Calculated properties

compound & space group & functional & average distance from the B site to its first coordination shell [Å] \\
\hline
Y$_{2}$Cr$_{2}$B$_{3}$ & C2/m & r2SCAN meta-GGA & 2.005 \\
B$_{8}$N$_{2}$AsP$_{3}$Sb$_{2}$ & C2 & r2SCAN meta-GGA & 1.621 \\
B$_{3}$AlN$_{3}$Sb & Pm & r2SCAN meta-GGA & 1.548 \\
B$_{5}$N$_{2}$Sb$_{3}$ & Cm & r2SCAN meta-GGA & 1.934 \\
Ga3B2N4Sb & Cm & r2SCAN meta-GGA & 1.675 \\
B$_{3}$AsSb$_{2}$ & Cm & GGA-PBEsol & 2.651 \\